First-principles data

- AlAs [#216], in shear on (111) along [11-2], other stresses relaxed: DFT-r2SCAN (remark: this method missed its lab check; another distortion may set in much earlier) ideal shear strength (first maximum of the true stress) 6.80 GPa, theoretical shear strength normalised by the shear modulus 0.187